First-principles data

Ta7TiC8 (space group Pmmm, no. 47), biaxially strained by +0.8% in the (001) plane by DFT (PBE) => a-axis lattice constant 3.180 Å, lattice constant b 4.507 Å, unit cell dimension c 12.55 Å, D_calc 13.02 g/cm³, mean nearest-neighbour (NN) spacing 2.229 Å, min. C–1NN distance 2.214 Å